First-principles data

According to LAK, YGe2InTe5 (space group P3m1) (remark: doubtful: the gap is so narrow that the bands may be inverted) has an effective mass of electrons of 0.47 mₑ. According to PBE, HfGeSi2O8 (space group C2) has an effective mass of electrons of 0.63 mₑ. At the PBEsol level, LiSrGaP2 (space group I-4m2) shows an effective mass of electrons of 0.31 mₑ. At the r2SCAN+rVV10 level, Ge2Y2Te5 (space group P-3m1) shows an effective mass of electrons of 0.63 mₑ. According to GLLB-SC, GeHf5N8 (space group Pm) (remark: doubtful) has an effective mass of electrons of 0.45 mₑ. According to rSCAN, SrSc2TiO6 (space group R32) has an effective mass of electrons of 1.13 mₑ. According to r2SCAN, YSc2Ga2N5 (space group Imm2) has an effective mass of electrons of 0.36 mₑ. At the LDA level, Zr3HfO8 (space group P4/mmm) shows an effective mass of electrons of 0.77 mₑ. At the GFN1-xTB (tight binding) level, TiSi3Ge4 (space group P-43m) (remark: doubtful: the gap is so narrow that the bands may be inverted) shows an effective mass of electrons of 1.19 mₑ. According to PBE, CdSnSi2O7 (space group C2) has an effective mass of electrons of 0.36 mₑ. According to PBEsol, Pb2WTeO8 (space group I-4) has an effective mass of electrons of 1.40 mₑ. According to PW91, Cd3ZnSe4 (space group P3m1) (+4.5% uniaxial strain along [11-20]) has an effective mass of electrons of 0.07 mₑ.